Computed values

Compound, Space group, Theory, Result
Au4SnBi2Sb, I4/mmm, r2SCAN+rVV10, lightness (L*) 92; CIE 1976 a* coordinate -1; CIE 1976 b* coordinate -2; chroma (C*_ab) 2
HoAsSe, Pnma, r2SCAN, Ho 5d partial density of states at the Fermi level per eV per Ho atom 0.002; As 4s partial density of states at the Fermi level per eV per As atom 0.003; As 4p partial density of states at the Fermi level per eV per As atom 0.014; Se 4p partial density of states at the Fermi level per eV per Se atom 0.002
MgCoSn, Pnma, r2SCAN, bulk elastic modulus 71 GPa
CaYIO6, P-31c, r2SCAN, Ca-site V_zz 0.81 ×10²¹ V/m²; η_Q(Ca) 0.00; absolute value of the nuclear quadrupole coupling constant of calcium 0.802 MHz; highest Ca NQR frequency 0.172 MHz; Y-site V_zz 11.7 ×10²¹ V/m²; η_Q(Y) 0.00
ordered BaIn0.5Al3.5, P-4m2, r2SCAN, average Bader volume of Ba 27.1 Å3; average Bader volume of In 29.7 Å3; average Bader volume of Al 22.9 Å3
LaNiSn2, Cmcm, r2SCAN, average volume per atom 24 Å³/atom
LaSc2In3, P4/mmm, r2SCAN, average QTAIM charge of La 1.10 e; average QTAIM charge of Sc 1.35 e; average QTAIM charge of In -1.27 e
Ca2Au2Al, C2/c, r2SCAN, computed band gap with SOC 0.00 eV
Cr2TiS4, C2/m, r2SCAN, magnetic moment 1.1 μ_B/atom
ZrNiIrAl, F-43m, r2SCAN, average volume per atom 15 Å³/atom
Cu6FeO8, Fm-3m, r2SCAN+U, local magnetic moment on Fe 4.07 μ_B
chromium selenide bromide, Pmmn, r2SCAN+rVV10, NN Cr–Br separation 2.51 angstrom; NN Cr–Se separation 2.51 angstrom